Simulation summary

PBEsol on HSE06 geometries gives the vacancy–silicon complex (Va_Ga–Si_As) in zinc-blende gallium(III) arsenide (charge -1, spin 1/2, about Cs symmetry, nucleus: As with 3 Ga at 2.42 to 2.46 Å, 3.74 Å from the atom with the most spin, mean of 2 alike) (remark: this charge is never the stable one; not a gapped ground state in this method) an eQV_zz/h at the ⁷⁵As nucleus of -28.4 MHz and a Voronoi atomic spin population ρ of 0.055 electrons.